{"compound": "ZrP5", "space_group": "P21/m, #11", "method": "r2SCAN meta-GGA", "mean Bader charge (Zr) [e]": 1.79, "mean Bader charge (P) [e]": -0.36}
{"compound": "Zr6CoRh2", "space_group": "Amm2, #38", "method": "r2SCAN meta-GGA", "mean Bader charge (Zr) [e]": 1.00, "mean Bader charge (Co) [e]": -1.98, "mean Bader charge (Rh) [e]": -2.00}
{"compound": "SrAu2InAl", "space_group": "P4/nmm", "method": "r2SCAN meta-GGA", "mean Bader charge (Sr) [e]": 1.44, "mean Bader charge (Au) [e]": -1.69, "mean Bader charge (In) [e]": 0.25, "mean Bader charge (Al) [e]": 1.68}
{"compound": "Sr3Cr2MoO9", "space_group": "P-3m1, #164", "method": "r²SCAN+U", "mean Bader charge (Sr) [e]": 1.63, "mean Bader charge (Cr) [e]": 1.90, "mean Bader charge (Mo) [e]": 2.85, "mean Bader charge (O) [e]": -1.28}
{"compound": "Ba6As2PCl3", "space_group": "C2/m, #12", "method": "r²SCAN+rVV10", "mean Bader charge (Ba) [e]": 1.37, "mean Bader charge (As) [e]": -1.86, "mean Bader charge (P) [e]": -1.89, "mean Bader charge (Cl) [e]": -0.88}
{"compound": "Rb2MoO3(SeO3)", "space_group": "Pnma, #62", "method": "r2SCAN meta-GGA", "mean Bader charge (Rb) [e]": 0.89, "mean Bader charge (Mo) [e]": 2.76, "mean Bader charge (Se) [e]": 1.97, "mean Bader charge (O) [e]": -1.09}
{"compound": "Rb2Li3F5", "space_group": "Ibam", "method": "r2SCAN meta-GGA", "mean Bader charge (Rb) [e]": 0.89, "mean Bader charge (Li) [e]": 0.91, "mean Bader charge (F) [e]": -0.90}
{"compound": "CuGeP2", "space_group": "I-42d, #122", "method": "r2SCAN meta-GGA", "mean Bader charge (Cu) [e]": 0.29, "mean Bader charge (Ge) [e]": 0.70, "mean Bader charge (P) [e]": -0.50}
{"compound": "La2Ni3RhSn4", "space_group": "P-4m2, #115", "method": "r2SCAN meta-GGA", "mean Bader charge (La) [e]": 1.54, "mean Bader charge (Ni) [e]": -0.59, "mean Bader charge (Rh) [e]": -0.93, "mean Bader charge (Sn) [e]": -0.10}
{"compound": "Cu7Ag", "space_group": "Cmmm, #65", "method": "r2SCAN meta-GGA", "mean Bader charge (Cu) [e]": 0.03, "mean Bader charge (Ag) [e]": -0.18}
{"compound": "Sr2TiNbO6", "space_group": "P4/mmm", "method": "r²SCAN+U", "mean Bader charge (Sr) [e]": 1.63, "mean Bader charge (Ti) [e]": 2.26, "mean Bader charge (Nb) [e]": 2.64, "mean Bader charge (O) [e]": -1.36}
{"compound": "phosgenite (Pb2(CO3)Cl2)", "method": "r2SCAN meta-GGA", "mean Bader charge (Pb) [e]": 1.46, "mean Bader charge (C) [e]": 2.36, "mean Bader charge (O) [e]": -1.28, "mean Bader charge (Cl) [e]": -0.72}
{"compound": "CsMg4Pb2", "space_group": "R-3m, #166", "method": "r2SCAN meta-GGA", "mean Bader charge (Cs) [e]": 0.70, "mean Bader charge (Mg) [e]": 1.19, "mean Bader charge (Pb) [e]": -2.74}
{"compound": "MgHgI3", "space_group": "C2/m", "method": "r²SCAN+rVV10", "mean Bader charge (Mg) [e]": 1.68, "mean Bader charge (Hg) [e]": 0.31, "mean Bader charge (I) [e]": -0.66}
{"compound": "C6H16CdN2O11", "space_group": "C2/c, #15", "method": "r²SCAN+rVV10", "mean Bader charge (N) [e]": -1.32, "mean Bader charge (H) [e]": 0.49, "mean Bader charge (Cd) [e]": 1.41, "mean Bader charge (C) [e]": 1.22, "mean Bader charge (O) [e]": -1.26}
{"compound": "C15H15N3O5S", "space_group": "P-1, #2", "method": "r²SCAN+rVV10", "mean Bader charge (C) [e]": 0.31, "mean Bader charge (H) [e]": 0.17, "mean Bader charge (O) [e]": -1.33, "mean Bader charge (N) [e]": -1.35, "mean Bader charge (S) [e]": 3.40}
{"compound": "Sc3ZrSn2N2", "space_group": "P3m1, #156", "method": "r2SCAN meta-GGA", "mean Bader charge (Sc) [e]": 1.59, "mean Bader charge (Zr) [e]": 1.45, "mean Bader charge (Sn) [e]": -1.09, "mean Bader charge (N) [e]": -2.02}
{"compound": "HoPd2Ge2", "space_group": "I4/mmm, #139", "method": "r2SCAN meta-GGA", "mean Bader charge (Ho) [e]": 1.70, "mean Bader charge (Pd) [e]": -0.62, "mean Bader charge (Ge) [e]": -0.24}
{"compound": "Cs3TaCl7", "space_group": "P4/mbm, #127", "method": "r²SCAN+rVV10", "mean Bader charge (Cs) [e]": 0.88, "mean Bader charge (Ta) [e]": 2.30, "mean Bader charge (Cl) [e]": -0.71}
{"compound": "Ba2AgAu3As4", "space_group": "P-4m2, #115", "method": "r2SCAN meta-GGA", "mean Bader charge (Ba) [e]": 1.37, "mean Bader charge (Ag) [e]": 0.04, "mean Bader charge (Au) [e]": -0.48, "mean Bader charge (As) [e]": -0.33}
{"compound": "ZrReSi2", "space_group": "Pbam", "method": "r2SCAN meta-GGA", "mean Bader charge (Zr) [e]": 1.57, "mean Bader charge (Re) [e]": -0.85, "mean Bader charge (Si) [e]": -0.36}
{"compound": "Ho2CdS4 spinel", "method": "r²SCAN+rVV10", "mean Bader charge (Ho) [e]": 1.97, "mean Bader charge (Cd) [e]": 1.01, "mean Bader charge (S) [e]": -1.24}
{"compound": "TaNbRhPt", "space_group": "Pmmm, #47", "method": "r2SCAN meta-GGA", "mean Bader charge (Ta) [e]": 1.15, "mean Bader charge (Nb) [e]": 1.07, "mean Bader charge (Rh) [e]": -0.82, "mean Bader charge (Pt) [e]": -1.40}
{"compound": "Ba3Bi6GeSe13", "space_group": "P21/m, #11", "method": "r²SCAN+rVV10", "mean Bader charge (Ba) [e]": 1.45, "mean Bader charge (Bi) [e]": 1.12, "mean Bader charge (Ge) [e]": 0.79, "mean Bader charge (Se) [e]": -0.91}
{"compound": "C10H14Cl6N4Sn", "space_group": "P-1, #2", "method": "r²SCAN+rVV10", "mean Bader charge (Sn) [e]": 2.15, "mean Bader charge (C) [e]": 0.31, "mean Bader charge (N) [e]": -1.33, "mean Bader charge (H) [e]": 0.27, "mean Bader charge (Cl) [e]": -0.64}
{"compound": "Li2NiP2O7", "space_group": "P21, #4", "method": "r²SCAN+U", "mean Bader charge (Li) [e]": 0.91, "mean Bader charge (Ni) [e]": 1.44, "mean Bader charge (P) [e]": 3.88, "mean Bader charge (O) [e]": -1.58}
{"compound": "La3Ga2Al", "space_group": "P4/mmm", "method": "r2SCAN meta-GGA", "mean Bader charge (La) [e]": 1.17, "mean Bader charge (Ga) [e]": -1.20, "mean Bader charge (Al) [e]": -1.11}
{"compound": "C9H21Cl2N3OPt", "space_group": "P-1, #2", "method": "r²SCAN+rVV10", "mean Bader charge (N) [e]": -1.14, "mean Bader charge (H) [e]": 0.11, "mean Bader charge (Pt) [e]": 0.62, "mean Bader charge (C) [e]": 0.32, "mean Bader charge (O) [e]": -1.25, "mean Bader charge (Cl) [e]": -0.58}
{"compound": "LaMgZn4", "space_group": "P6/mmm", "method": "r2SCAN meta-GGA", "mean Bader charge (La) [e]": 1.45, "mean Bader charge (Mg) [e]": 1.54, "mean Bader charge (Zn) [e]": -0.75}
{"compound": "Fr2TlScBr6", "space_group": "Fm-3m, #225", "method": "r²SCAN+rVV10", "mean Bader charge (Fr) [e]": 0.89, "mean Bader charge (Tl) [e]": 0.68, "mean Bader charge (Sc) [e]": 1.92, "mean Bader charge (Br) [e]": -0.73}
{"compound": "TaRh2Au", "space_group": "P4/mmm, #123", "method": "r2SCAN meta-GGA", "mean Bader charge (Ta) [e]": 1.63, "mean Bader charge (Rh) [e]": -0.48, "mean Bader charge (Au) [e]": -0.68}
{"compound": "Cs2NaYSb2", "space_group": "Ibam, #72", "method": "r²SCAN+rVV10", "mean Bader charge (Cs) [e]": 0.70, "mean Bader charge (Na) [e]": 0.79, "mean Bader charge (Y) [e]": 1.65, "mean Bader charge (Sb) [e]": -1.92}